Calculated properties

We ran HSE on trigonal PbCd<sub>2</sub>Cl<sub>6</sub> in P-31m and found that its calculated band gap is 4.50 eV.

We ran r²SCAN on orthorhombic LiGe<sub>2</sub>N<sub>3</sub> in Cmc2<sub>1</sub> and found that its density is 4.86 g/cm³, its energy above competing phases is -133 meV/atom and its cohesive energy is 4.40 eV/atom.

We ran r²SCAN on rhombohedral Sc<sub>4</sub>CS<sub>2</sub> in R-3m and found that its volume is 17.6 Å³/atom.

We ran r²SCAN+D4 on orthorhombic WO<sub>2</sub>F<sub>2</sub> in Pmc2<sub>1</sub> and found that its exfoliation energy is 19.0 meV/Å², its depth of a free layer's highest filled level below the vacuum's is 9.15 eV, its net moment of a free layer is 0 μB per nm², its calculated excess of a free layer's least direct gap over its band gap is 0.91 eV and its calculated excess of a free layer's band gap over the crystal's is 0.00 eV.

We ran r²SCAN on monoclinic Fe<sub>13</sub>Ge<sub>2</sub> in C2/m and found that its volume is 11.9 Å³/atom.

We ran r²SCAN on Mg2PtSn in F-43m and found that its density is 8.24 g/cm³, its cohesive energy is 3.47 eV/atom and its states at Fermi level is 0.266 per eV per atom.

We ran r²SCAN on tetragonal Mo<sub>3</sub>B<sub>2</sub> in P4/mbm and found that its adsorption energy of H2O less that of NH3 by r2SCAN is 0.385 eV.

When orthorhombic ordered In<sub>0.5</sub>Al<sub>0.5</sub>N in Pmc2<sub>1</sub> is calculated with r²SCAN, the volume is 12.8 Å³/atom.

We ran r²SCAN on the (221) surface of Ta11Al4 in P42/mnm and found that its surface energy is 2.55 J/m2.

We ran the study of adsorption in BEEF-vdW (on RPBE's structures) on the (0001) surface plane of hexagonal Ta<sub>2</sub>GeB in P6<sub>3</sub>/mmc and found that its spread of the adsorption energy of CO over BEEF-vdW's ensemble is 0.23 eV.

We ran r²SCAN+rVV10 on the (10-2) surface plane of triclinic Au<sub>3</sub>Al(NO<sub>2</sub>)<sub>4</sub>(NO<sub>3</sub>)<sub>16</sub> in P-1 and found that its surface energy is 0.18 J/m2.

When the (10-10) surface plane of 2H-AgAlO<sub>2</sub> is calculated with r²SCAN+U+rVV10, the surface energy is 1.27 J/m2.